Calculated properties

Q: What does r2SCAN+rVV10 give for a surface Ru atom (bonded to H and 9 Ru; 1.2 Å below the adsorbate-free surface's top heavy atom; one of 2 alike) beside intact adsorbed 3-hexyne on (2×2)-O/Ru(0001) (0.25 ML, hcp hollow) (adsorption density 0.99 nm⁻²)?
A: The r(Ru-H) is 2.04 Å, the smallest bonded Ru–Ru distance is 2.56 Å and the maximum Ru–Ru bond length is 2.73 Å.

Task: estimate the r2SCAN+rVV10 result for a surface Ru atom (bonded to H, 6 Al and 4 Ru, and to C of the adsorbate; 0.1 Å above the adsorbate-free surface's top heavy atom; one of 2 alike) beside reacted GaMe3 (split into CH3Ga (on Ru), CH3 (on Ru) and CH3 (on Al and Ru)) on bare, unpassivated (110) RuAl (adsorption density 1.00 nm⁻²) (remark: other products may be lower).
Answer: r(Ru-H) 2.05 Å, length of the shortest ruthenium–aluminum bond 2.54 Å, longest Ru-Al bond distance 2.65 Å, smallest bonded Ru–Ru distance 2.91 Å, maximum Ru–Ru bond length 3.03 Å and Ru–C bond length to the adsorbate 2.29 Å